Computed values

orthorhombic InGa₅Al₂P₆Sb₂ [Fmm2, orthorhombic] by DFT-LDA -> conduction-band effective mass 0.09 mₑ
monoclinic Sc₈AlInN₁₀ [P2/m, monoclinic] by DFT-LDA (remark: doubtful: the gap is so narrow that the bands may be inverted) -> conduction-band effective mass 0.31 mₑ
rhombohedral bismuth triselenide, sheet, 1 layer thick by PBE+D3(BJ) -> conduction-band effective mass 0.11 mₑ
monoclinic SnSSe [C2/m, monoclinic], sheet, 1 layer thick by PBEsol+D3(BJ) (remark: doubtful) -> conduction-band effective mass 0.31 mₑ
Mo2Se3Te [Cm] by DFT-LDA (remark: doubtful) -> conduction-band effective mass 0.53 mₑ
rhombohedral Na₂TaNbO₆ [R3, rhombohedral] by DFT (PBE) -> conduction-band effective mass 0.63 mₑ
orthorhombic La₂HfZrO₇ [Imma, orthorhombic] by DFT (r2SCAN) (remark: doubtful) -> conduction-band effective mass 2.20 mₑ
cubic Ga₃BP₄ [P4̄3m, cubic] by DFT (PBEsol) -> conduction-band effective mass 0.28 mₑ
cubic LaSc₃Co₄Te₄ [P4̄3m, cubic] by DFT (PBEsol) -> conduction-band effective mass 0.64 mₑ
orthorhombic germanium(II) selenide, sheet, 3L by DFT-LDA -> conduction-band effective mass 0.92 mₑ
Ge2SSe [P21/m], sheet, 3 layers by GLLB-SC -> conduction-band effective mass 0.34 mₑ
monoclinic BiSbS₃ [P2₁/m, monoclinic], sheet, 2L by LDA (VWN) -> conduction-band effective mass 0.15 mₑ
orthorhombic Cs₂SnI₃Cl₃ [Fmm2, orthorhombic] by DFT (PBE) -> conduction-band effective mass 0.42 mₑ
monoclinic ordered Sn₀.₇₅Ge₀.₂₅S₂ [P2/m, monoclinic], sheet, 1 layer thick by r²SCAN+D3(BJ) -> conduction-band effective mass 0.39 mₑ
tetragonal Ba₂SrCaTi₄O₁₂ [I4/mmm, tetragonal] by DFT (PBEsol) -> conduction-band effective mass 0.55 mₑ
triclinic Hf₃ZrO₄S₂Te₂ [P1, triclinic] by DFT (PBE) -> conduction-band effective mass 0.73 mₑ
GeSiO4 [C2] by PW91 -> conduction-band effective mass 0.63 mₑ
monoclinic In₂Ga₂AlP₅ [Cm, monoclinic] by DFT (r2SCAN) (remark: doubtful) -> conduction-band effective mass 0.13 mₑ
Al2GaB3N6 [Cm] by mBJ (remark: doubtful) -> conduction-band effective mass 0.47 mₑ
YInGa2Al4O12 [R3] by DFT (PBE) -> conduction-band effective mass 0.32 mₑ
monoclinic CsRbBi₂F₈ [P2/m, monoclinic] by DFT (r2SCAN) (remark: doubtful) -> conduction-band effective mass 1.33 mₑ
rhombohedral InGaSSe [R3m, rhombohedral] by rev-vdW-DF2 -> conduction-band effective mass 0.11 mₑ
monoclinic Y₂LaScSi₄O₁₄ [C2, monoclinic] by DFT (PBEsol) -> conduction-band effective mass 2.27 mₑ
monoclinic InGa₂Al₃N₆ [Cm, monoclinic] by DFT (PBE) -> conduction-band effective mass 0.21 mₑ